First-principles data

1. Hf2MoSi4Ti (Pmmm), P = 8 GPa: PBE volume 15.2 Å³ per atom
2. AgAlTe2 (I-42d), +3% uniaxial strain along [100], other dimensions held: LDA (remark: without LO-TO splitting) highest zone-center phonon 304 cm⁻¹
3. CuNa2O6Si2 (P21/c), with the lattice vectors of Na2CuC2O6: PBE largest spin moment on one atom 0.569 μB
4. HfO8Ti2Zr (Pm), +1.5% [010] uniaxial strain: PBEsol lattice constant a 5.621 Å, lattice constant b 3.403 Å, lattice constant c 7.171 Å, density 6.381 g/cm³, mean distance to the nearest neighbour 1.965 Å, shortest distance from O to its first shell of neighbours 1.885 Å
5. Ge4SeSn4Te7 (Cm), (100) biaxial strain, ε = -2.25%: r²SCAN longest distance from Se to its first shell of neighbours 3.404 Å, strain normal to the (100) plane 3.458 %
6. Mo2ReS8Sn (P3m1): r²SCAN (remark: doubtful: it includes the strain energy of another functional's geometry) formation energy -0.54 eV per atom
7. Be4CuAl (F-43m), -1.5% biaxial strain in the (110) plane: PBE volume 9.4 Å³ per atom
8. cuprite Cu2O, uniaxial [111] strain of +3%, laterally clamped: PBE+U calculated band gap 0.72 eV; vs measured: unstrained Cu2O (cubic, Pn-3m): band gap 2.17 eV (298 K)
9. CaCdCo4O8 (F-43m), P = 5 GPa: MACE-MPA-0 (machine-learned potential) volume 10.8 Å³ per atom
10. HfS6Zr2 (I4/mmm): MACE-MPA-0 (machine-learned potential) elastic constant C11 119.3 GPa, elastic constant C12 120.3 GPa, elastic constant C13 70.97 GPa, elastic constant C33 169.5 GPa, elastic constant C44 0.62 GPa
11. AgF2H2Lu (R3m): LDA hole mass (harmonic mean over directions) 0.498 m_e
12. ZrNCl (R-3m), -4.5% biaxial strain in the (0001) plane: rev-vdW-DF2 hole mass (harmonic mean over directions) 0.760 m_e, energy relative to the unstrained cell 59.48 meV/atom, mean in-plane stress, positive in tension -12.95 GPa